DFT results

r²SCAN shifted to the HSE06 gap gives triiron tetraselenide (Fe3Se4) [I41] a refractive index extrapolated to infinite wavelength of 3.17, a high-frequency dielectric constant of 10.1, an index of refraction n for 589 nm light of 2.98, an optical anisotropy Δn in the long-wavelength limit of 0.155, a birefringence at a wavelength of 589 nm of 0.451 and a lowest photon energy with direct absorption coefficient α_dir ≥ 1 μm⁻¹ of 1.28 eV. r²SCAN shifted to the HSE06 gap predicts that NaLi2AlH6 [R3] has a refractive index extrapolated to infinite wavelength of 1.79, a high-frequency dielectric constant of 3.21, an index of refraction n for 589 nm light of 1.84, an optical anisotropy Δn in the long-wavelength limit of 0.000, a birefringence at a wavelength of 589 nm of 0.000 and an Abbe no. of 25. r²SCAN+rVV10 shifted to the HSE06 gap predicts that ordered K0.2Na0.8I [Immm] has a refractive index extrapolated to infinite wavelength of 1.82, a high-frequency dielectric constant of 3.32, an index of refraction n for 589 nm light of 1.87, an optical anisotropy Δn in the long-wavelength limit of 0.001, a birefringence at a wavelength of 589 nm of 0.002 and an Abbe no. of 25. r²SCAN+U shifted to the HSE06 gap predicts that chromous orthosilicate (Cr2SiO4) [Fddd] has a refractive index extrapolated to infinite wavelength of 1.91, a high-frequency dielectric constant of 3.64, an index of refraction n for 589 nm light of 1.95, an optical anisotropy Δn in the long-wavelength limit of 0.098, a birefringence at a wavelength of 589 nm of 0.118 and an Abbe no. of 33. r²SCAN shifted to the HSE06 gap predicts that LiTlNpS3 [Cmcm] has a refractive index extrapolated to infinite wavelength of 2.43, a high-frequency dielectric constant of 5.89, an index of refraction n for 589 nm light of 2.61, an optical anisotropy Δn in the long-wavelength limit of 0.186, a birefringence at a wavelength of 589 nm of 0.298 and a lowest photon energy with direct absorption coefficient α_dir ≥ 1 μm⁻¹ of 2.38 eV. r²SCAN shifted to the HSE06 gap predicts that calcite-type gallium orthoborate has a refractive index extrapolated to infinite wavelength of 1.80, a high-frequency dielectric constant of 3.23, an index of refraction n for 589 nm light of 1.81, an optical anisotropy Δn in the long-wavelength limit of 0.073, a birefringence at a wavelength of 589 nm of 0.075 and an Abbe no. of 70. r²SCAN shifted to the HSE06 gap predicts that HgThV2O8 [I-4m2] has a refractive index extrapolated to infinite wavelength of 2.13, a high-frequency dielectric constant of 4.52, an index of refraction n for 589 nm light of 2.19, an optical anisotropy Δn in the long-wavelength limit of 0.128, a birefringence at a wavelength of 589 nm of 0.140 and an Abbe no. of 23. r²SCAN+rVV10 shifted to the HSE06 gap gives PdTi2S6 [P-1] a refractive index extrapolated to infinite wavelength of 3.46, a high-frequency dielectric constant of 12.0, an index of refraction n for 589 nm light of 3.34, an optical anisotropy Δn in the long-wavelength limit of 0.876, a birefringence at a wavelength of 589 nm of 1.915 and a lowest photon energy with direct absorption coefficient α_dir ≥ 1 μm⁻¹ of 1.27 eV. r²SCAN+U shifted to the HSE06 gap predicts that Rb2UOCl5 [I4mm] has a refractive index extrapolated to infinite wavelength of 1.68, a high-frequency dielectric constant of 2.82, an index of refraction n for 589 nm light of 1.70, an optical anisotropy Δn in the long-wavelength limit of 0.028, a birefringence at a wavelength of 589 nm of 0.027 and an Abbe no. of 37. r²SCAN shifted to the HSE06 gap predicts that Pa2H4Te3 [C2/m] has a refractive index extrapolated to infinite wavelength of 4.03, a high-frequency dielectric constant of 16.3, an index of refraction n for 589 nm light of 5.01, an optical anisotropy Δn in the long-wavelength limit of 0.645, a birefringence at a wavelength of 589 nm of 1.909 and a lowest photon energy with direct absorption coefficient α_dir ≥ 1 μm⁻¹ of 1.27 eV. r²SCAN shifted to the HSE06 gap gives CdB2O2(OH)4 [C2/c] a refractive index extrapolated to infinite wavelength of 1.66, a high-frequency dielectric constant of 2.76, an index of refraction n for 589 nm light of 1.67, an optical anisotropy Δn in the long-wavelength limit of 0.012, a birefringence at a wavelength of 589 nm of 0.012 and an Abbe no. of 77. r²SCAN shifted to the HSE06 gap predicts that RbK(N3)2 [I422] has a refractive index extrapolated to infinite wavelength of 1.72, a high-frequency dielectric constant of 2.96, an index of refraction n for 589 nm light of 1.76, an optical anisotropy Δn in the long-wavelength limit of 0.390, a birefringence at a wavelength of 589 nm of 0.430 and an Abbe no. of 28. r²SCAN+rVV10 shifted to the HSE06 gap predicts that Cs2CaCdBi2 [P-4m2] has a refractive index extrapolated to infinite wavelength of 3.03, a high-frequency dielectric constant of 9.20, an index of refraction n for 589 nm light of 3.71, an optical anisotropy Δn in the long-wavelength limit of 0.181, a birefringence at a wavelength of 589 nm of 0.056 and a lowest photon energy with direct absorption coefficient α_dir ≥ 1 μm⁻¹ of 0.91 eV. r²SCAN shifted to the HSE06 gap+SOC gives Sr6Bi2SbP [P21/c] a refractive index extrapolated to infinite wavelength of 2.97, a high-frequency dielectric constant of 8.85, an index of refraction n for 589 nm light of 3.56, an optical anisotropy Δn in the long-wavelength limit of 0.087, a birefringence at a wavelength of 589 nm of 0.151 and a lowest photon energy with direct absorption coefficient α_dir ≥ 1 μm⁻¹ of 1.12 eV. r²SCAN+rVV10 shifted to the HSE06 gap gives Rb2TiPoS2 [Cmcm] a refractive index extrapolated to infinite wavelength of 2.50, a high-frequency dielectric constant of 6.26, an index of refraction n for 589 nm light of 3.69, an optical anisotropy Δn in the long-wavelength limit of 0.359, a birefringence at a wavelength of 589 nm of 2.202 and a lowest photon energy with direct absorption coefficient α_dir ≥ 1 μm⁻¹ of 1.94 eV. r²SCAN+rVV10 shifted to the HSE06 gap gives Cs2RbNbBr8 [P2/m] a refractive index extrapolated to infinite wavelength of 2.00, a high-frequency dielectric constant of 3.98, an index of refraction n for 589 nm light of 1.86, an optical anisotropy Δn in the long-wavelength limit of 0.072, a birefringence at a wavelength of 589 nm of 0.410 and a lowest photon energy with direct absorption coefficient α_dir ≥ 1 μm⁻¹ of 1.26 eV. r²SCAN+rVV10 shifted to the HSE06 gap gives Rb2AgAlAs2 [Ibam] a refractive index extrapolated to infinite wavelength of 2.79, a high-frequency dielectric constant of 7.80, an index of refraction n for 589 nm light of 3.27, an optical anisotropy Δn in the long-wavelength limit of 0.234, a birefringence at a wavelength of 589 nm of 0.267 and a lowest photon energy with direct absorption coefficient α_dir ≥ 1 μm⁻¹ of 1.64 eV. r²SCAN shifted to the HSE06 gap gives Sc6PuO12 [R-3] a refractive index extrapolated to infinite wavelength of 2.10, a high-frequency dielectric constant of 4.41, an index of refraction n for 589 nm light of 2.16, an optical anisotropy Δn in the long-wavelength limit of 0.064, a birefringence at a wavelength of 589 nm of 0.070 and an Abbe no. of 25. r²SCAN+rVV10 shifted to the HSE06 gap predicts that Ba4GeAs4 [P-43n] has a refractive index extrapolated to infinite wavelength of 2.96, a high-frequency dielectric constant of 8.74, an index of refraction n for 589 nm light of 3.63, a lowest photon energy with direct absorption coefficient α_dir ≥ 1 μm⁻¹ of 1.51 eV, a calculated E_onset − Eg of 0.04 eV and a lowest photon energy with direct absorption coefficient α_dir ≥ 10 μm⁻¹ of 1.84 eV. r²SCAN+rVV10 shifted to the HSE06 gap gives C16H12BF4FeNO2 [P-1] a refractive index extrapolated to infinite wavelength of 1.79, a high-frequency dielectric constant of 3.19, an index of refraction n for 589 nm light of 1.84, an optical anisotropy Δn in the long-wavelength limit of 0.147, a birefringence at a wavelength of 589 nm of 0.157 and an Abbe no. of 20. r²SCAN+rVV10 shifted to the HSE06 gap predicts that C16H12BrMnN2O3S [P-1] has a refractive index extrapolated to infinite wavelength of 1.90, a high-frequency dielectric constant of 3.63, an index of refraction n for 589 nm light of 2.01, an optical anisotropy Δn in the long-wavelength limit of 0.247, a birefringence at a wavelength of 589 nm of 0.335 and a lowest photon energy with direct absorption coefficient α_dir ≥ 1 μm⁻¹ of 2.44 eV. r²SCAN+rVV10 shifted to the HSE06 gap predicts that RbTaS3 [P21/m] has a refractive index extrapolated to infinite wavelength of 2.47, a high-frequency dielectric constant of 6.11, an index of refraction n for 589 nm light of 2.79, an optical anisotropy Δn in the long-wavelength limit of 0.514, a birefringence at a wavelength of 589 nm of 0.898 and a lowest photon energy with direct absorption coefficient α_dir ≥ 1 μm⁻¹ of 1.65 eV. r²SCAN+rVV10 shifted to the HSE06 gap gives silver aluminium diselenide (AgAlSe2) [P-4m2] a refractive index extrapolated to infinite wavelength of 2.45, a high-frequency dielectric constant of 5.98, an index of refraction n for 589 nm light of 2.64, an optical anisotropy Δn in the long-wavelength limit of 0.100, a birefringence at a wavelength of 589 nm of 0.085 and a lowest photon energy with direct absorption coefficient α_dir ≥ 1 μm⁻¹ of 1.90 eV. Experimentally, AgAlSe2 (chalcopyrite, I-42d) has a refractive index of 2.47. r²SCAN+U+rVV10 shifted to the HSE06 gap predicts that Li3Tl3VCl8 [R-3m] has a refractive index extrapolated to infinite wavelength of 1.95, a high-frequency dielectric constant of 3.78, an index of refraction n for 589 nm light of 2.01, an optical anisotropy Δn in the long-wavelength limit of 0.083, a birefringence at a wavelength of 589 nm of 0.076 and a lowest photon energy with direct absorption coefficient α_dir ≥ 1 μm⁻¹ of 4.16 eV.